Formula, Space group, System, Method, Remark, Result
Ir₃RuSr₈, Pm3̄m, -, PBEsol, -, density of states within about 0.4 eV of the Fermi level 0.724 states/eV per atom; shear modulus (Hill average) 16.28 GPa; Young's modulus (Hill average) 43.08 GPa; highest zone-centre vibration of the computed cell 157.5 cm⁻¹; Poisson's ratio (Hill average) 0.323; longitudinal speed of sound in a polycrystal 3.142 km/s
GaB₂N₂Sb, P3m1, -, BEEF-vdW, -, density of states within about 0.4 eV of the Fermi level 0.177 states/eV per atom
Heusler HfPd2Al, Fm-3m, -, LAK, -, density of states within about 0.4 eV of the Fermi level 0.515 states/eV per atom
Ga₃Hg₃Sb₂AsTe₃, Cm, -, HSE06, -, density of states within about 0.4 eV of the Fermi level 0.043 states/eV per atom
cubic perovskite WSrO₃, -, -, TPSS, -, density of states within about 0.4 eV of the Fermi level 0.331 states/eV per atom
NbTa₂N₃, Amm2, -, PBEsol, -, density of states within about 0.4 eV of the Fermi level 0.111 states/eV per atom
HfBaSb₂, C2/m, -, LDA, -, density of states within about 0.4 eV of the Fermi level 0.285 states/eV per atom
BiSn₆Au₃Sb₂, C2/m, "+1.5% uniaxial strain along [001], other dimensions held", PBEsol, -, density of states within about 0.4 eV of the Fermi level 0.481 states/eV per atom
GaZn₂Co₆V₃, Immm, -, r2SCAN, -, density of states within about 0.4 eV of the Fermi level 0.534 states/eV per atom; spin polarisation near the Fermi level 51.17 %; highest zone-centre vibration of the computed cell 289.6 cm⁻¹; largest spin moment on one atom 0.988 μB; energy of mixing from VCo2Ga and VCo2Zn in the Fm-3m structure -0.345 meV/atom
La2W4SiGe3C2, I4mm, -1.6% uniaxial strain along [110], PBEsol, -, "density of states within about 0.4 eV of the Fermi level 0.461 states/eV per atom; energy relative to the unstrained cell 5.355 meV/atom; uniaxial stress, positive in tension -6.491 GPa"
Ag₂PdLiZr₈, I4/mmm, -, HSE06, -, density of states within about 0.4 eV of the Fermi level 0.482 states/eV per atom
IrCoRu₂Mo₂Si₆, Fmm2, +2.4% shear strain between [010] and [001], HISS, -, density of states within about 0.4 eV of the Fermi level 0.292 states/eV per atom; energy relative to the unstrained cell 1.397 meV/atom; shear stress 1.237 GPa
Co₂VNbTi₈, I4/mmm, -, HSEsol+SOC, "doubtful: the cells may be in different spin or electronic states, so their differences needn't come from the stated change", density of states within about 0.4 eV of the Fermi level 1.063 states/eV per atom
PtV₃S₃Se₅, P3m1, on the lattice of Sn3PtS3Se5, rVV10, -, density of states within about 0.4 eV of the Fermi level 0.815 states/eV per atom; spin polarisation near the Fermi level 76.39 %; largest spin moment on one atom 1.516 μB
V5NbC2N4, Amm2, on the lattice of Ta5NbC2N4, r2SCAN, -, density of states within about 0.4 eV of the Fermi level 0.401 states/eV per atom
Al₅GaN₅P, P3m1, +1% biaxial strain in the (0001) plane, r2SCAN, -, "density of states within about 0.4 eV of the Fermi level 0.061 states/eV per atom; energy relative to the unstrained cell 1.433 meV/atom; mean in-plane stress, positive in tension 2.615 GPa"